chalcopyrite SnMgAs2, carriers: holes, per-atom: 0.05
functional: GGA-PBEsol
critical temperature for superconductivity with p-type doping of 0.05 holes per atom: 0.0 K
anisotropic Tc at a doping of 0.05 holes per atom: 0.0 K
λ at 0.05 holes/atom: 0.32
electron-phonon-coupling-weighted log-average phonon energy at a hole concentration of 0.05 per atom: 9.3 meV

trigonal GaN (P3m1), carriers: holes, per-atom: 0.05
functional: GGA-PBEsol
critical temperature for superconductivity with p-type doping of 0.05 holes per atom: 4.1 K
anisotropic Tc at a doping of 0.05 holes per atom: 9.4 K
λ at 0.05 holes/atom: 0.55
electron-phonon-coupling-weighted log-average phonon energy at a hole concentration of 0.05 per atom: 23.9 meV